We ran r²SCAN with HSE06 band edges on N on Al's site in Ga2AlN3 (space group Imm2) and found that its trap level E_t − E_v (+/2+) is 0.98 eV, its trap depth E_c − E_t (+/2+) is 2.78 eV, its trap level E_t − E_v (0/+) is 2.26 eV, its trap depth E_c − E_t (0/+) is 1.51 eV, its trap level E_t − E_v (-/0) is 2.36 eV and its trap depth E_c − E_t (-/0) is 1.40 eV.
We ran r²SCAN with HSE06 band edges on a C vacancy (V_C) in CaC2O4 (space group Pmna, #53) (Wyckoff position 4h (0, 0.43, 0.93), at the chemical potential limit most favourable to the defect) and found that its E_f(q = +2, E_F = E_VBM) is 2.21 eV, its E_f(q = +1, E_F = E_VBM) is 2.08 eV, its E_f(q = 0, E_F = E_VBM) is 3.23 eV, its E_f(q = -1, E_F = E_VBM) is 7.15 eV and its E_f(q = -2, E_F = E_VBM) is 12.21 eV.
We ran HSE on CdBeO2(110) surface (space group I-42d, #122) (terminated by O over CdBe, from the bulk band edges) and found that its CBM depth below vacuum is 3.9 eV.
We ran r²SCAN on Ti incorporated on the Mo sublattice adjacent to Cl incorporated on the S sublattice (Ti_Mo–Cl_S) in molybdenite (MoS2) (space group P63/mmc, #194) and found that its relative energy of the most stable configuration found at 3.98 Å separation (q = -1, closest pair set to zero) is 0.56 eV, its relative energy of the most stable configuration found at 4.61 Å separation (q = -1, closest pair set to zero) is 0.98 eV and its relative energy of the most stable configuration found at 5.08 Å separation (q = -1, closest pair set to zero) is 0.58 eV.
We ran HSE on Mg2InPN4(010) surface (space group Pmn21, #31) (terminated by Mg2N2 over PN, from the bulk band edges) and found that its VBM depth below vacuum is 5.2 eV.
We ran r²SCAN on a neutral Ti vacancy (V_Ti) in ordered Hf0.5Ti0.5O2 (space group P-1, #2) (Ti-rich) and found that its E_f is 14.0 eV.
We ran PBE0 on a Sn vacancy adjacent to Nb incorporated on the Sn sublattice (V_Sn–Nb_Sn) in cassiterite (SnO2) (remark: Nb_Sn–v_Sn(+1) can rearrange into a lower defect; the host may rearrange around Nb_Sn–v_Sn(+1); Nb_Sn–v_Sn can rearrange into a lower defect; v_Sn(0) can rearrange into a lower defect; the host may rearrange around v_Sn(0); v_Sn can rearrange into a lower defect) and found that its binding energy of the complex ((Nb_Sn–V_Sn)^• formed from Nb_Sn^• + V_Sn^×, positive means attraction) is 1.65 eV.
When interstitial H (H_i) in Rb4Mg3H10 (space group Cmce, #64) (chemical potentials set by the host's decomposition products) is calculated with r²SCAN with HSE06 band edges, the E_f(q = +1, E_F = E_VBM) is -0.86 eV, the E_f(q = 0, E_F = E_VBM) is 1.98 eV and the E_f(q = -1, E_F = E_VBM) is 4.47 eV.
When an Ag-on-Ba antisite (Ag_Ba) in BaAgSb (space group P63/mmc, #194) (optimal growth conditions for forming the defect) is calculated with r²SCAN+rVV10 with HSE06 band edges, the E_f(q = 0, E_F = E_VBM) is 1.08 eV, the E_f(q = -1, E_F = E_VBM) is 1.09 eV, the E_f(q = -2, E_F = E_VBM) is 1.98 eV and the E_f(q = -3, E_F = E_VBM) is 2.89 eV.
When Ga on Mg's site in MgO (space group Fm-3m) (in the growth that favours it most) is calculated with r²SCAN with HSE06 band edges (remark: further charges may be stable), the E_f(q = +1, E_F = E_VBM) is -3.03 eV and the E_f(q = -1, E_F = E_VBM) is 8.35 eV.
When Mg incorporated on the La sublattice (Mg_La) in LaSiBO5 (space group P31, #144) is calculated with HSE (remark: further charges may be stable), the trap level E_t − E_v (-/0) is 0.86 eV and the trap depth E_c − E_t (-/0) is 6.32 eV.
We ran HSE on Ba2InGaO5(011) surface (space group Imma, #74) (terminated by half a plane of In over O, from the bulk band edges) and found that its VBM depth below vacuum is 4.4 eV.